Simulation summary

Calculations on the reaction O2* → 2 O* on Al/Rh-terminated RhAl(110) with harmonic transition-state theory on optB88-vdW//rev-vdW-DF2 (remark: the same calculation in rev-vdW-DF2 missed its lab check on barriers; it probably has a faster way to split) yield a log10 kf(200 °C) in s⁻¹ of 13.0, a log10 kf(300 °C) in s⁻¹ of 13.0, a log10 kf(400 °C) in s⁻¹ of 13.0, a log10 of the reverse rate coefficient in s⁻¹ per surface site at 300 °C, for unit coverages of the reacting species of -26.8 and a log10 of the reaction probability per gas-surface collision at 300 °C of 0.0.

With transition-state theory on optB88-vdW//r²SCAN+rVV10, we obtain for the reaction Ru(EtCp)(NC4H4) → C11H12NRu* + H* (by C-H scission; Ru(EtCp)(NC4H4) = (ethylcyclopentadienyl)(pyrrolyl)ruthenium) at a full inhibitor layer of acetic acid (bound by AcOH → C2H3O2* + ½ H2; 7.6 per nm²) on bare Ru(0001) (1.57 nm² cell, gas at 10 Pa) (remark: not checked against measurements; an inhibitor lifts off the surface, over an unknown barrier; from a constrained structure, not a true saddle; includes a rearrangement of the surface; the final products' energy is unknown; the inhibitors move aside, over an unknown barrier; with estimated vibrations) a log10(net TOF / s⁻¹) at 150 °C, without competing reactions of -62.7, a log10(net TOF / s⁻¹) at 250 °C, without competing reactions of -51.0 and a log10(net TOF / s⁻¹) at 350 °C, without competing reactions of -43.0.